DFT results

At the MACE-MPA-0+D3(BJ) (machine-learned potential) level, InScO3 in R32 shows a bulk modulus K of 166 GPa.
At the PBE+D3(BJ) level, InBi intermetallic in P4/nmm, No. 129 shows a bulk modulus K of 41 GPa.
At the DFT (PBE) level, NbFeSb half-Heusler shows a bulk modulus K of 165 GPa.
According to DFT (PBEsol), B5AlN6 in P3m1 has a bulk modulus K of 331 GPa.
At the DFT (PBE) level, the indium aluminum nitride In2AlN3 in P3m1, No. 156 shows a bulk modulus K of 140 GPa.
According to vdW-DF-cx, cubic perovskite KPbCl3 has a bulk modulus K of 29 GPa.
At the SevenNet-l3i5 (machine-learned potential) level, TaSbV2O10 in P4, No. 75 (remark: doubtful) shows a bulk modulus K of 42 GPa.
According to r2SCAN meta-GGA, the calcium strontium tin oxide CaSrSn2O6 in P4/mmm, No. 123 has a bulk modulus K of 169 GPa.
According to PET-MAD-S 1.6 (machine-learned potential), ordered AlP0.375As0.625 in Cm, No. 8 (Cm atomic arrangement with 46% mixed pairs) has a bulk modulus K of 72 GPa.
According to PET-MAD-S 1.6 (machine-learned potential), Cd4Mg3SeTe6 in R3m, No. 160 has a bulk modulus K of 38 GPa.
At the DFT (PBE) level, BaHg intermetallic in Pm-3m, No. 221 shows a bulk modulus K of 23 GPa.
At the DFT-LDA level, ordered Sn0.5Ge0.5 in F-43m, No. 216 shows a bulk modulus K of 56 GPa.